Within revTPSS, Ba3CaPd2O6 [C2] (remark: doubtful: it includes the strain energy of another functional's geometry) is found to have an energy of mixing from Ba2PdO3 and Ca2PdO3 in the Immm structure of 25.62 meV/atom.